{"compound": "CaAu2Cd", "system": "thin film exposing the (110) face, about 7 Å thick, with Mg for the outermost Ca", "method": "optB86b-vdW", "remark": "doubtful", "N(E) within ~0.2 eV of E_F [states/eV per atom]": 0.350}
{"compound": "L12 MnPt3(111) surface", "system": "6.7 Å film", "method": "LDA", "N(E) within ~0.2 eV of E_F [states/eV per atom]": 1.225, "spin polarisation in the vicinity of the Fermi level [%]": 16.53, "largest local spin magnetic moment μ_spin [μB]": 3.654}
{"compound": "Pd3In", "system": "thin film exposing the (100) face, about 8 Å thick ({110} on the underlying tetragonal axes), with Ta for the outermost In", "method": "PBE", "N(E) within ~0.2 eV of E_F [states/eV per atom]": 0.631}
{"compound": "PtCuAl2(100) surface", "space_group": "P21", "system": "14.2 Å film", "method": "PBEsol", "N(E) within ~0.2 eV of E_F [states/eV per atom]": 0.297}
{"compound": "FeNiB(110) surface", "space_group": "Fmmm", "system": "7.1 Å film", "method": "PBEsol", "N(E) within ~0.2 eV of E_F [states/eV per atom]": 0.839, "spin polarisation in the vicinity of the Fermi level [%]": -36.80, "largest local spin magnetic moment μ_spin [μB]": 2.697}
{"compound": "CdI2-type FeBr2", "space_group": "P-3m1", "system": "atomically thin sheet, 5 layers", "method": "PBE", "N(E) within ~0.2 eV of E_F [states/eV per atom]": 0.865, "spin polarisation in the vicinity of the Fermi level [%]": -100, "largest local spin magnetic moment μ_spin [μB]": 3.384}
{"compound": "TiNbC2", "space_group": "R-3m", "system": "(11-20) surface, 7.7 Å film", "method": "PBEsol", "N(E) within ~0.2 eV of E_F [states/eV per atom]": 0.341}
{"compound": "h-TiAl2(010) surface", "system": "18.1 Å film", "method": "PBE", "N(E) within ~0.2 eV of E_F [states/eV per atom]": 0.459}
{"compound": "TaSnTe4", "space_group": "P2/m", "system": "atomically thin sheet, 1 layer", "method": "PBEsol", "remark": "doubtful: the k-mesh, or the interpolation on it, may be too coarse", "N(E) within ~0.2 eV of E_F [states/eV per atom]": 0.263}
{"compound": "PtNiGeSi", "space_group": "Pmc21", "method": "LDA", "N(E) within ~0.2 eV of E_F [states/eV per atom]": 0.279}
{"compound": "NbPSe(100) surface", "space_group": "Immm", "system": "8.6 Å film", "method": "rev-vdW-DF2", "N(E) within ~0.2 eV of E_F [states/eV per atom]": 0.528}
{"compound": "Pt2Si3(0001) surface", "space_group": "P63/mmc", "system": "18.0 Å film", "method": "rSCAN", "N(E) within ~0.2 eV of E_F [states/eV per atom]": 0.284}
{"compound": "RuAl2", "space_group": "P-3m1", "system": "(10-10) surface, 9.9 Å film", "method": "PBEsol", "N(E) within ~0.2 eV of E_F [states/eV per atom]": 0.609}
{"compound": "In", "system": "thin film exposing the (001) face, about 12 Å thick, with Ag for the outermost In", "method": "WC", "remark": "doubtful", "N(E) within ~0.2 eV of E_F [states/eV per atom]": 0.314}
{"compound": "bcc Ta(111) surface", "system": "6.6 Å film", "method": "PBEsol", "N(E) within ~0.2 eV of E_F [states/eV per atom]": 1.147}
{"compound": "CrMnAs2", "system": "thin film exposing the (010) face, about 12 Å thick (on the ordered crystal's own axes), with Mo for the outermost Cr", "method": "PBE", "N(E) within ~0.2 eV of E_F [states/eV per atom]": 0.761, "spin polarisation in the vicinity of the Fermi level [%]": 8.00, "largest local spin magnetic moment μ_spin [μB]": 1.969}